Simulation summary

Formula; Space group; Theory; Computed electronic band gap [eV]; experimental value
chromium trioxide (CrO₃); No. 146; r2SCAN+rVV10; 1.69; CrO3 (Ama2): optical gap = 2.0 eV (crystalline)